crystal; space group; functional; result
BaNi2SbAs; I4mm; r2SCAN; "permittivity at 633 nm (ε1) -0.03; permittivity at 633 nm (ε2) 8.8"
triclinic Na3Pu4O12; P-1, #2; HSE06; calculated least direct gap 2.23 eV